Computed values

Within r²SCAN+rVV10, the reaction In(CH3)3(g) → In(CH3)2* + CH3* (dissociative adsorption) at the two atoms of one dimer (bare Si and bare Si) on otherwise hydrogen-covered, 2×1-reconstructed (001) surface of silicon (A_cell = 2.36 nm²) is found to have a Δμ (outward, per cell), adsorbed products minus pre-step surface of 0.32 e Å.

The etch step (*Ge)(*GeH)2Ge• + SF4(g) → (*Ge)(*GeH)2GeF + SF3(g) (the dangling bond taking F from SF4) on Ge(110) surface with each topmost Ge atom bonded to one H atom (A_cell = 1.36 nm²) was studied in r²SCAN+rVV10 (remark: a structure isn't fully relaxed), where its change in outward dipole moment per cell after the reaction step and removal of any gaseous product, relative to the surface before the step equals -0.14 e Å.

The etch step (*O)SiF3 + HCl(g) → *OH + SiClF3(g) (HCl breaking the last Si-O back bond; once the site has reacted with 2 HF) on a-SiO2 with 4.1 F atoms/nm² (at the silicon atom originally bound to fluorine at 1.56, 1.57 and 1.57 Å and to oxygen at 1.60 Å, with the 1.60 Å bond being cleaved, 1.45 nm² slab model) was studied in r²SCAN+rVV10 (remark: one patch of a glass that a learned potential made; one site of one small amorphous model; the surface is metastable, as it has a lower form), where its change Δp in the outward component of the cell's electric dipole moment from the starting surface to the activated complex equals 0.02 e Å and its change in outward dipole moment per cell after the reaction step and removal of any gaseous product, relative to the surface before the step equals 0.16 e Å.

Within r²SCAN+rVV10, the etch step (*N)SiF3 + HF(g) + H2O(g) → *NH + H2O(g) + SiF4(g) (HF breaking the last Si-N back bond, with H2O as the proton's relay; once the site has reacted with 2 HF; the site also has a dative bond to *NH2) on β-Si3N4(10-10) with 4.5 NH2 and 4.5 NH per nm² (1.32 nm² cell) is found to have a change in outward dipole moment per cell after the reaction step and removal of any gaseous product, relative to the surface before the step of 0.22 e Å.

The reaction O-H* + GeF4 → O-GeF3* + HF (first ligand exchange) on hydroxylated α-Al2O3(0001), with 15.3 bridging OH per nm² (A_cell = 1.37 nm²) was studied in r²SCAN+rVV10, where its change in outward dipole moment per cell from the pre-reaction to the post-reaction surface (any gaseous product removed) equals -0.65 e Å.

The etch step H(g) → H (on the site's neighbour Si), with none of the surface's bonds parted (the first reaction of H• near the Si-Si back bond of (*Si)2SiH2; once the site has reacted with 1 H2) on Si0.5Ge0.5(100)(2×1) with two H per dimer (one on each atom) (near the site: one Si that starts bonded to Si at 2.35, Si at 2.36, Si at 2.39 and Ge at 2.41 Å, 1.22 nm² cell) was studied in r²SCAN+rVV10 (remark: one random arrangement of the alloy), where its out-of-plane dipole change per cell with the reaction products still adsorbed (relative to the surface before reaction, positive outwards) equals -0.05 e Å.